Calculated properties

r²SCAN predicts that the (01-18) surface of BaCa2(AsO4)2 (R-3) has a γ_surf of 0.72 J/m^2.

r2SCAN+U gives the (012) surface plane of nickel ferrite (NiFe2O4) (No. 51) (remark: may be polar) a γ_surf of 1.64 J/m^2.

r²SCAN predicts that a Fe2Pd3CuAl6(001) slab (No. 123) has a γ_surf of 1.70 J/m^2.

r²SCAN predicts that a Mn4Rh3Pt(112) slab (No. 139) has a γ_surf of 2.24 J/m^2.

r2SCAN+U predicts that the (2-1-11) surface of MnFe6In4SnO18 (P312) (remark: may be polar) has a γ_surf of 1.32 J/m^2.

r²SCAN gives the (010) surface plane of strontium peroxide (SrO2) (No. 65) a γ_surf of 0.10 J/m^2.

r²SCAN gives the (30-31) surface of MnCo3 (P63/mmc) a γ_surf of 1.98 J/m^2.

r²SCAN predicts that the (201) surface plane of lithium metaborate (LiBO2) (No. 9) has a γ_surf of 1.02 J/m^2.

r2SCAN+rVV10 predicts that a Cs8VAs14O3F(010) slab (No. 1) (remark: perhaps lowered by a distortion) has a γ_surf of 0.20 J/m^2.

r²SCAN predicts that the (013) surface of MnCoB (Pnma) has a γ_surf of 2.68 J/m^2.

r²SCAN predicts that a LiFe4N4(011) slab (No. 11) has a γ_surf of 1.11 J/m^2.

r2SCAN+rVV10 predicts that a C5H5N3S3(31-1) slab (No. 15) has a γ_surf of 0.22 J/m^2.

r²SCAN gives the (120) surface of KFe4N4 (I4/m) a γ_surf of 0.77 J/m^2.

r²SCAN gives a TlAgS2(112) slab (No. 119) a γ_surf of 0.14 J/m^2.

r²SCAN predicts that the (31-1) surface of SnGe (C2/m) has a γ_surf of 0.81 J/m^2.

r2SCAN+rVV10 gives the (01-12) surface of CdSnAs2 (R-3m) a γ_surf of 0.69 J/m^2.

PBEsol predicts that a MoCrRu4ZnAl(001) slab (No. 123) has a γ_surf of 2.79 J/m^2.

r²SCAN gives a Sc2NiCu(110) slab (No. 221) (spin-unpolarized) a γ_surf of 1.39 J/m^2.

r²SCAN gives a Sm2Mn2Co15(10-11) slab (No. 166) a γ_surf of 1.95 J/m^2.

r²SCAN predicts that a Co15Ni2Pd(11-20) slab (No. 162) has a γ_surf of 2.55 J/m^2.

r²SCAN gives the (001) surface of Li4OCl2 (I4/mmm) a γ_surf of 0.22 J/m^2.

r²SCAN gives a Ca2LuS3(10-12) slab (No. 164) a γ_surf of 0.60 J/m^2.

r²SCAN predicts that a BaAcTiS4(001) slab (No. 129) has a γ_surf of 0.26 J/m^2.

r²SCAN gives the (001) surface plane of niobium oxyphosphate (NbO(PO4)) (No. 2) a γ_surf of 0.39 J/m^2.